Crystal	Space group	Case	Functional	Remark	Result
TiAg2	#129	-	SevenNet-l3i5 (machine-learned potential)	without LO-TO splitting	highest-frequency Γ mode without LO–TO splitting 289 1/cm
L21 TaCo2Ga	-	-3.6% biaxial strain in (001), no Poisson relaxation	PBEsol+DMFT	-	max. long-lived d moment (PM state) 0.415 μB; max. instantaneous d moment 1.426 μB; quasi-particle mass in units of the bare band mass 1.721
TaPdGeSi	#31	-	HSE	-	volume 15.9 Å^3/atom
TiTaN	#129	-	r²SCAN	-	density of states within about 0.2 eV of the Fermi energy 0.421 states/eV per atom; Drude plasma energy ħω_p averaged over directions 3.679 eV; in-plane Drude plasma frequency 4.087 eV; direction-averaged ρλ 16.74 10⁻¹⁶ Ω m²; resistivity–mean free path product in the basal plane 14.07 10⁻¹⁶ Ω m²; c-axis resistivity–mean free path product 26.96 10⁻¹⁶ Ω m²